ωB97M-V/C-PCM//B3LYP-D4 predicts that the aqueous cleavage of the Ga-O bond of Ga(OH)2(H2O)-OSn(OH)3 (a cluster model of an oxide of In, Ga, Zn or Sn, such as IGZO or ITO) by oxalic acid (3 added explicit waters, c(etchant) = 1 mol/L, via initial addition of the new group to the metal) (remark: this method missed its lab check; includes the metal's uptake of water; the metal may hold too few waters; forms with a further bridge, which can be much lower, were left out) has a Gibbs energy of the reactant complex relative to the separated reactants (25 °C) of -79.3 kJ/mol, a Gibbs energy of the first transition state relative to the separated reactants (Ga-O forms, 25 °C) of -79.9 kJ/mol, a Gibbs energy of the first intermediate relative to the separated reactants (with the bond whole and a new group other than water on the metal, 25 °C) of -97.0 kJ/mol and a Gibbs energy of the third transition state relative to the separated reactants (Ga-O breaks, 25 °C) of -82.7 kJ/mol.